Computed values

KLiS (P6₃/mmc) / r2SCAN meta-GGA / average QTAIM atomic volume of K 21.5 Å3 / average QTAIM atomic volume of Li 4.1 Å3 / average QTAIM atomic volume of S 42.6 Å3
C₁₆H₁₈FNO₂ (C2) / r²SCAN+rVV10 / enthalpy of formation -0.24 eV atom⁻¹
TlTiO(PO₄) (Pnna) / r2SCAN meta-GGA / average QTAIM atomic volume of Tl 28.8 Å3 / average QTAIM atomic volume of Ti 6.9 Å3 / average QTAIM atomic volume of P 2.8 Å3 / average QTAIM atomic volume of O 14.5 Å3
LiZnPdF6 (P42nm) / r2SCAN meta-GGA / effective mass of electrons 2.50 m_0
BaCeI₄ (C2/c) / r²SCAN+U / d ln M/d ln V 0.94 / bulk modulus (K) 19.7 GPa
Ti₂WRu (P4/mmm) / r2SCAN meta-GGA / plasma frequency 6.59 eV / v_F,rms 5.94 ×10⁵ m/s / product of electrical resistivity ρ and carrier mean free path λ 7.05 ×10⁻¹⁶ Ω m² / lowest plasma frequency ω_p 5.97 eV / largest principal plasma frequency 6.87 eV / resistivity × MFP along the best axis 6.40 ×10⁻¹⁶ Ω m²
Li₂SnGeBr₆ (R3) / HSE06 hybrid DFT / calculated minimum direct band gap 3.75 eV / bandgap calculated with spin–orbit coupling (SOC) 3.55 eV / calculated direct band gap with SOC 3.59 eV
La₂RhPdP₂O₂ (P4̄m2) / r2SCAN meta-GGA / enthalpy of formation -2.16 eV atom⁻¹
Y₂MnRu₂ (Immm) / r2SCAN meta-GGA / enthalpy of formation -0.29 eV atom⁻¹
SrMgIn₂Ga₂ (P3̄m1) / r2SCAN meta-GGA / elastic modulus c11 57.6 GPa / elastic modulus c12 49.2 GPa / elastic modulus c13 21.8 GPa / elastic modulus c33 64.8 GPa / elastic modulus c44 23.7 GPa / elastic modulus c14 5.8 GPa
SrLaAuSi₃ (Fmmm) / r2SCAN meta-GGA / ε″ (interband, 0.5 eV) 27 / ε″ (interband, 0.75 eV) 17 / ε″ (interband, 1 eV) 14 / ε″ (interband, 1.25 eV) 12 / ε″ (interband, 1.5 eV) 16 / ε″ (interband, 2 eV) 16
La₂Rh₅Ga₂Sn (P4/mbm) / r2SCAN meta-GGA / Sn 5p PDOS at E_F (states/eV/Sn atom) 0.29
TiCoPtAl (F4̄3m) / r2SCAN meta-GGA / unscreened Drude plasma energy 1.75 eV / lowest plasmon energy 17.31 eV / onset of interband transitions 0.73 eV / solar absorptance at zero transmittance 50 % / luminous transmittance of a 10 nm thick film 17 % / average interband contribution to Im(ε) in the 800–2500 nm range 13
RbK₂Ag₃Bi₂ (R3̄m) / r²SCAN+rVV10 / electron effective mass for density of states calculations 0.35 m_0 / N_c at 300 K 5.1e+18 cm⁻³ / CB1–CB2 separation 0.86 eV / effective mass (holes) 0.68 m_0 / valence-band density-of-states effective mass 4.4 m_0 / N_V (300 K) 2.3e+20 cm⁻³
Sr₂CoNpO₆ (P2₁/c) / r²SCAN+U / local magnetic moment on Co 2.57 μB / local magnetic moment on Np 1.18 μB
TiRh2Cu (Pmmn) / r2SCAN meta-GGA / average interband contribution to Im(ε) in the 800–2500 nm range 41